First-principles data

Within DFT (PBE), the (112̄0) surface plane of CoAg [P6̄m2] (5.4 Å thick film) is found to have an electronic DOS in a window of about ±0.2 eV centered on the Fermi energy of 1.241 states/eV per atom, a spin polarization ratio near the Fermi energy of -75.88 % and a maximum site-projected spin moment of 1.825 μ_B. CdNiTiTe₄ [R3m] was studied in DFT (LDA), where its electronic DOS in a window of about ±0.2 eV centered on the Fermi energy equals 0.737 states/eV per atom. The (110) surface plane of iron diantimonide (FeSb₂) [Pnnm] (8.6 Å thick film) was studied in DFT (PBEsol) (remark: doubtful), where its electronic DOS in a window of about ±0.2 eV centered on the Fermi energy equals 1.037 states/eV per atom. AgAl₃ [C2/m] was studied in PBE+SOC, where its electronic DOS in a window of about ±0.2 eV centered on the Fermi energy equals 0.349 states/eV per atom. Within DFT (LDA), the (001) surface plane of GaNb₄Se₈ [F4̄3m] (15.5 Å thick film) is found to have an electronic DOS in a window of about ±0.2 eV centered on the Fermi energy of 0.390 states/eV per atom. Within DFT (PBEsol), the (112̄0) surface plane of Co₃Ge₂ [P6̄m2] (7.8 Å thick film) is found to have an electronic DOS in a window of about ±0.2 eV centered on the Fermi energy of 1.075 states/eV per atom, a spin polarization ratio near the Fermi energy of -37.11 % and a maximum site-projected spin moment of 0.924 μ_B. The (001) surface of ZrNb2CN2 [I4/mmm] (6.7 Å film) was studied in DFT (PBE), where its electronic DOS in a window of about ±0.2 eV centered on the Fermi energy equals 0.304 states/eV per atom. TiNbGe2 [Cmmm] was studied in DFT (LDA), where its electronic DOS in a window of about ±0.2 eV centered on the Fermi energy equals 0.550 states/eV per atom. Within DFT (PBE), the (112̄0) surface plane of rhombohedral bismuth (9.2 Å thick film) (remark: doubtful) is found to have an electronic DOS in a window of about ±0.2 eV centered on the Fermi energy of 0.242 states/eV per atom. Within revPBE, the (100) surface of FeSnAs [Pmn21] (4.5 Å film) (remark: doubtful) is found to have an electronic DOS in a window of about ±0.2 eV centered on the Fermi energy of 1.256 states/eV per atom. The (010) surface plane of InSn [C2/m] (11.5 Å thick film) was studied in DFT (PBE), where its electronic DOS in a window of about ±0.2 eV centered on the Fermi energy equals 0.413 states/eV per atom. Within DFT (PBE), a slab model of the (001) surface of indium phosphide (InP) (about 14 Å thick, with boron in place of the outermost indium) (remark: doubtful) is found to have an electronic DOS in a window of about ±0.2 eV centered on the Fermi energy of 0.445 states/eV per atom. The (11-20) surface of Ti2GaAs3 [P-6m2] (7.2 Å film) was studied in DFT (r2SCAN), where its electronic DOS in a window of about ±0.2 eV centered on the Fermi energy equals 0.437 states/eV per atom. A (100) film of TaAs (about 9 Å thick, with Ge for the outermost As) was studied in RPBE, where its electronic DOS in a window of about ±0.2 eV centered on the Fermi energy equals 0.651 states/eV per atom. The (110) surface plane of half-Heusler NiMnSb (6.3 Å thick film) was studied in DFT (PBE) (remark: doubtful), where its electronic DOS in a window of about ±0.2 eV centered on the Fermi energy equals 0.374 states/eV per atom. The (111) surface plane of face-centered cubic ruthenium (8.7 Å thick film) was studied in RPBE, where its electronic DOS in a window of about ±0.2 eV centered on the Fermi energy equals 1.637 states/eV per atom.